Simulation summary

At the harmonic transition-state theory on rev-vdW-DF2 level, the reaction Co(acac)2* → Co(CH3C(O)CHC(CH2)O)(acac)* + H* on Si-terminated CoSi2(111) precovered with 4.0 CH3 per nm² (1.49 nm² cell, acac: acetylacetonate) (remark: this method missed its lab check on clean surfaces' barriers; the surface itself rearranges; may be too fast, as any rise to the separated fragments isn't counted) shows a log10 of the rate constant of the forward reaction in s⁻¹ at 200 °C of 10.0, a log10 of the rate constant of the forward reaction in s⁻¹ at 300 °C of 10.8, a log10 of the rate constant of the forward reaction in s⁻¹ at 400 °C of 11.3 and a log10 of the probability of reaction per impinging gas molecule at 300 °C, provided the layer does not block it of 0.0.

According to harmonic transition-state theory on rev-vdW-DF2, the reaction Cu(Cp)* → Cu(cyclo[CCHCHCHCH])* + H* on Al/Cu-terminated η2-CuAl(001) (axes b < c < a) (remark: this method missed its lab check on barriers) has a log10 of the rate constant of the forward reaction in s⁻¹ at 200 °C of -0.2, a log10 of the rate constant of the forward reaction in s⁻¹ at 300 °C of 1.9, a log10 of the rate constant of the forward reaction in s⁻¹ at 400 °C of 3.5 and a log10 k_b (s⁻¹ per site, unit coverages) at 300 °C of 3.2.